With vdW-DF3-opt2, we obtain for the (110) surface of Mo3Ti5 in P4/mmm (slab thickness = 11.2 Å) a workfunction of 4.73 eV. Calculations on Al2Ag2SSe3 in C2 with PET-OMat-S (machine-learned potential) yield a mean atomic volume of 24.3 A^3/atom. Calculations on NiPdFeMn in P3m1 with r2SCAN yield a density of states within about 0.2 eV of the Fermi energy of 0.544 states/eV per atom, a Fermi velocity averaged over the Fermi surface of 4.444 10⁵ m/s, a spin polarization near the Fermi level of -45.53 % and a maximum spin magnetic moment on a single atom of 3.648 Bohr magnetons. With PET-OMat-S (machine-learned potential), we obtain for Pt8SeS7 in P1 a ΔE_f of -0.38 eV/atom. Calculations on the (100) surface of UOS in P4/nmm (slab thickness = 5.6 Å) with PBEsol yield a surface energy of 1.13 J m⁻². Calculations on BaCu2Sb2 in P4/nmm with MS-B86bl yield a density of states within about 0.2 eV of the Fermi energy of 0.351 states/eV per atom. Calculations on Ca3Pt4Ga2 in C2/m with PBEsol yield an incompressibility of 88 GPa. Calculations on neutral interstitial Si (Si_i) in Pd4MgSr2Si3 in P-4m2 (40-atom host supercell, chemical potentials taken from the elemental phases) with SevenNet-l3i5 (machine-learned potential) yield a defect formation energy of 1.31 eV. With HSE03+SOC, we obtain for the (110) surface of Al2NiTa in P4/mmm (slab thickness = 8.0 Å) a computed E_g of 0.00 eV. Calculations on a two-dimensional structure of ZnSn2O3 in Pmn21 (2 monolayers) with rVV10 yield an electron affinity (EA) of 3.48 eV. With PET-MAD-S 1.6 (machine-learned potential), we obtain for a neutral vacant S site (Va_S) (site 2 of 4) in AgRb2PS4 in P-1 (32-atom host supercell, chemical potentials taken from the elemental phases) a defect formation energy of 1.83 eV. With BEEF-vdW, we obtain for Sn4Ni2Pd in R-3m a density of states within about 0.4 eV of the Fermi energy of 0.382 states/eV per atom.